First-principles data

Al2B4SbAs5 (Cm) / r2SCAN / density of states within about 0.4 eV of the Fermi level: 0.117 states/eV per atom
tetragonal Mg₃NbIr₄ (I4/mmm, #139) / PBEsol / density of states within about 0.4 eV of the Fermi level: 0.264 states/eV per atom / energy relative to the P4/mmm order: 22.33 meV/atom
orthorhombic HfZr₂TiN₄ (Pmmm, #47) / r2SCAN / density of states within about 0.4 eV of the Fermi level: 0.349 states/eV per atom
triclinic C₁₄H₄Te₁₂ (P1̄, #2), 3 GPa / r2SCAN+D3(BJ) / density of states within about 0.4 eV of the Fermi level: 0.095 states/eV per atom